Formula & Space group & Case & Method & Remark & Result \\
\hline
(CH3)2NNH2 on Ru(0001) with 1.3 hfac nm⁻² preadsorbed & - & 1.59 nm² cell, hfac: hexafluoroacetylacetonate & rev-vdW-DF2 & - & smallest bond length between N of the adsorbate and Ru of the surface 2.15 Å; internal C-N bond length of the adsorbate 1.48 Å; N–N bond length in the adsorbate 1.48 Å \\
CH$_{2}$C + O → CHC + OH reaction with all species adsorbed on Rh(100) & - & - & harmonic transition-state theory on RPBE//rev-vdW-DF2 & - & log10(k$_{f}$/s⁻¹) at 200 °C, per site at unit coverages 4.1; log10(k$_{f}$/s⁻¹) at 300 °C, per site at unit coverages 5.6; log10(k$_{f}$/s⁻¹) at 400 °C, per site at unit coverages 6.7; log10 k$_{b}$ (s⁻¹ per site, unit coverages) at 300 °C 3.9 \\
elementary step SiH$_{3}$CH$_{3}$* ⟶ CH$_{3}$* + SiH$_{3}$* on NiSi$_{2}$(111) (Si termination) precovered with 1.7 PF$_{3}$/nm² & - & A = 1.15 nm² & rev-vdW-DF2 & not checked against measurements; an adsorbed state may be short-lived & ΔE$_{rxn}$ (species adsorbed separately) -0.94 eV \\
rocksalt-structured Al$_{0.75}$Sc$_{0.25}$N with 8.33% of its cation sites taken by Zn and 8.33% by Ti & - & stress-free, Al$_{28}$Sc$_{12}$Ti$_{4}$Zn$_{4}$N$_{48}$ SQS supercell, one configuration & r2SCAN+rVV10 & - & ECN of Al 5.8; mean bond length at Al sites 2.061 Å; ECN of Sc 5.9; mean bond length at Sc sites 2.162 Å; ECN of Zn 5.8; mean bond length at Zn sites 2.172 Å \\
ZrO$_{2}$:(Y,W) in the polar Pca2₁ phase, on 6.25% and 3.12% of cation sites respectively & - & stress-free, Zr$_{29}$Y$_{2}$WO$_{64}$ SQS supercell, one configuration & r2SCAN+rVV10 & not checked against measurements & a 5.280 Å; b-axis lattice parameter 5.073 Å; lattice constant c 5.095 Å \\
gas-phase e⁻ + W(CO)$_{5}$(C5H5N) → W(CO)$_{5}$ + [C5H5N]⁺ + 2 e⁻ & - & py: pyridine & B2GP-PLYP-D3(BJ)//ωB97X-D3(BJ) & not checked against measurements & E$_{th}$ (thermochemical, 0 K) 10.97 eV \\
the transition state of the gas-phase protolysis TaI5 + CH3SH → Ta(CH3S)I4 + HI & - & singlet path & ωB97X-D3(BJ) & - & breaking Ta–I bond length 3.06 Å; Mayer bond order of the breaking Ta–I bond 0.51; breaking H–S bond length 1.97 Å; Mayer bond order of the breaking H–S bond 0.18; forming Ta–S bond length 2.46 Å; Mayer bond order of the forming Ta-S bond 1.00 \\
β-Si3N4(0001) with 6.0 NH2 and 6.0 NH per nm² & - & band of the symmetric N-H stretch of weakly hydrogen-bonded NH2 bonded to Si (2 modes per cell) at the reacting site after the step N-H* + HfBr4 → N-HfBr3* + HBr, 1.5 nm² cell & rev-vdW-DF2 & the product may have lower forms & mean internuclear distance r of the bonds taking part in the stretch 1.023 Å \\
diamond cubic silicon & Fd$\bar{3}$m & zinc at a substitutional site (ZnSi), neutral defect with 2 unpaired electrons & HSE06 (partly with r2SCAN force constants) + T-matrix & not checked against measurements; leaves out scattering by the defect's spin or reorientation; rough, as its electronic state depends on the k-points & lowest resonant phonon-scattering frequency, sharp or broad, from the scattering phase shifts 2.7 THz \\
ScF$_{3}$(100) (6-fold coordinated site) & - & reaction Sc* + F* + CH3OH(g) → Sc(OCH3)* + HF(g) at a top Sc atom (originally bonded to 6 F), cell area 1.62 nm² & ωB97M-V//r2SCAN+rVV10 & not checked against measurements & reaction energy for uptake of the ligand 0.26 eV \\
bare m-ZrO$_{2}$($\bar{1}$11) surface & - & O atom (bonded to C, and to Zr of the surface; O-C 1.27 Å, O-surface Zr 2.20 Å) of intact adsorbed W(CO)6, surface coverage 0.75 nm⁻² & r2SCAN ΔSCF on r2SCAN+rVV10 geometries & its lab check passed, but had no case like this & E$_{B}$(O 1s) (adsorbate-free surface E$_{vac}$ = 0, calibrated to one experimental line) 536.21 eV; ΔBE(O 1s) vs. the substrate peak 1.06 eV; ΔBE_initial(O 1s) vs. substrate peak 0.35 eV; final-state contribution to the O 1s core-level shift relative to the substrate peak 0.71 eV \\
clean Ag(111) & - & ordered monolayer of the carboxylic acid C12H25NO2 (R-COOH → RCOO* + ½ H2, R = 11-aminoundecyl), molecules packed at 3.97 per nm², 2 to a cell & optB88-vdW on rev-vdW-DF2 geometries & not checked against measurements; noisy by about 0.05 eV & Φ$_{bare}$ 4.79 eV \\
alpha-Al2O3 & R-3c & Hf on Al's site next to a vacancy of O, charge -1, spin 1, about C1 symmetry, nucleus: Al with 5 O at 1.88 to 2.02 Å, 3.02 Å from the atom with the most spin & HSE & the ground state is unsure; the isotropic part lacks core polarization & principal ²⁷Al hyperfine coupling of smallest magnitude 62.0 MHz; ²⁷Al principal hyperfine constant A$_{ii}$ (middle in magnitude) 64.0 MHz; largest-magnitude principal value of the ²⁷Al hyperfine tensor 74.9 MHz \\
GaN(0001) (0.75 ML OH and 0.25 ML H$_{2}$O filling the Ga top sites) + 7.6 HF adsorbed per nm² & - & cell area 1.05 nm² & r2SCAN+rVV10 & a rebuilt layer, which a real surface needn't reach; the polar slab has an unscreened field; the starting surface has a lower form & ⟨q$_{Bader}$⟩ before modification, lifted surface N bonded to 2 added H -1.66 e; average Bader charge after modification on lifted surface N bonded to 2 added H -1.19 e; mean interatomic distance r(N–Ga) in the unmodified structure for back bonds that remain intact when surface N binds 2 added H and is lifted 1.945 Å; average post-modification N–Ga bond distance over the unbroken backbonds of lifted surface N coordinated to 2 added H 2.009 Å \\
hydroxylated α-cristobalite SiO$_{2}$(101) (single silanols, 4.9 OH/nm²) & - & band of the Hf-O stretch of OH bonded to Hf (mixed with the bend of OH bonded to Hf; the 2nd highest in wavenumber of 3 such; one mode per cell) at the reacting site before the step Hf-O-H* + InMe3 → Hf-O-InMe2* + CH4 (earlier: HfCl4 binds at O-H and loses Cl as HCl, then H2O replaces the grafted group's Cl with OH, releasing HCl (three times)), simulation cell of 1.6 nm² & GGA-PBEsol & not checked against measurements; less sure, as it couples to atoms that were held & IR intensity per cell with the field normal to the surface 1.7 km/mol \\
fluorinated m-HfO$_{2}$($\bar{1}$11) at a coverage of 18.3 F atoms nm⁻² & - & surface F atom (bonded to 2 Hf, and to Zr of the adsorbate; 0.4 Å below the adsorbate-free surface's top heavy atom; F-Hf 2.05 to 2.57 Å, F-adsorbate Zr 2.50 Å) beside intact adsorbed Zr(NMe2)4, surface coverage 0.76 nm⁻² & r2SCAN ΔSCF on r2SCAN+rVV10 geometries & its lab check passed, but had no case like this; the surface is metastable, as it has a lower form; a bond of the surface opens & E$_{B}$(F 1s) (adsorbate-free surface E$_{vac}$ = 0, calibrated to one experimental line) 692.36 eV \\
fcc Ir asymmetric Σ75 grain boundary (3 $\bar{4}$ 0)/(2 $\bar{1}$1 10) (52.2°) with interstitial O & - & ML-potential energy ranking 120 of 132 (1 = lowest energy), solute loading 0.9 atoms per nm² & RPBE & not checked against measurements & segregation energy vs. lowest-energy bulk site in Ir (E$_{seg}$ < 0: bound) 0.40 eV \\
interstitial La impurity in hydrogenated silicon carbonitride dielectric (amorphous SiCN:H, [H] = 21 at.%) & - & +2 charge state, Fermi level at the middle of the gap, averaged over supercells using the most stable site in each & HSE06 on r2SCAN geometries & not checked against measurements; the glass is a bond-switching model; the guest binds to a flaw of the glass in some cells; the glass settled further in some cells; charge or spin leaves the guest in some cells & incorporation energy relative to an isolated La atom -5.74 eV \\
Al(OH)$_{2}$(H$_{2}$O)–NHAl(OH)$_{2}$(H$_{2}$O) + H2O (aqueous Al–N cleavage, AlN cluster model) & - & 3 extra explicit H2O, pure water, hydrolysis reaction & ωB97M-V/SMD//B3LYP-D4 & this method missed its lab check; includes the metal's uptake of water; the metal may hold too few waters; forms with a further bridge, which can be much lower, were left out & electronic activation energy ΔE‡ for breaking the Al–N bond, referenced to infinitely separated reactants -18.7 kJ/mol; electronic energy change from the isolated reactants to the product complex -126.2 kJ/mol \\
α-AlF$_{3}$(01$\bar{1}$2), five-coordinated site & - & ligand transfer F* + HCl → Cl* + HF, which hands Cl to a top Al atom (originally bonded to 5 F), cell area 1.92 nm² & HSE06-D3(BJ)//r2SCAN+rVV10 & not checked against measurements & ΔE$_{ads}$ before reaction (negative if bound) -0.99 eV \\
Hf$_{0.5}$Zr$_{0.5}$O$_{2}$:(Sc,W) in the polar Pca2₁ phase, on 12.5% and 6.25% of cation sites respectively & - & stress-free, Hf$_{13}$Zr$_{13}$Sc$_{4}$W$_{2}$O$_{64}$ SQS supercell, one configuration & HSE & not checked against measurements & K$_{VRH}$ 177 GPa; Hill shear modulus, G$_{H}$ 100 GPa \\
adsorbed Ni monomer at a type-B step (triangular microfacet) on Pt(111) & - & - & transition-state theory on r2SCAN+rVV10 with PBEsol's prefactor & this method missed its lab check on barriers; the slab's magnetism may be an artefact & terrace diffusion hop rate per path at 25 °C 4.6e+07 s⁻¹; terrace diffusion hop rate per path at 100 °C 4.3e+08 s⁻¹; terrace diffusion hop rate per path at 250 °C 5.5e+09 s⁻¹; terrace diffusion hop rate per path at 400 °C 2.2e+10 s⁻¹ \\
otherwise H-covered Ge(110) & - & band of the bend of GeH bonded to three Ge (2 modes per cell) beside the reacting site before the step GeH4(g) → GeH3* + H* (at two bonded surface atoms (bare Ge and bare Ge)), 1.4 nm² cell & rev-vdW-DF2 & - & intensity-weighted centroid of the harmonic frequencies 547 cm⁻¹ \\
amorphous Si$_{36}$O$_{75}$H$_{6}$ cell representing SiO$_{2}$ with one OH per six silicon atoms & - & reaction Si-O + HBr → Si-Br + H-O of one molecule with one Si-O bond, for one representative 1.61 Å Si–O bond, attacked Si coordinated by 4 O, leaving O by 2 Si, Si–O–Si angle 170° & r2SCAN+rVV10 & barely checked against measurements; the glass is a bond-switching model; probably about 0.2 eV too low, to judge by coupled cluster on molecules; the attacked bond doesn't fully break; a higher saddle may lie on the way & relative TS energy ΔE$_{TS}$ (w.r.t. the gas-phase reactant and guest-free glass) 1.82 eV; activation energy relative to the molecule's lowest-energy state next to the bond 2.05 eV \\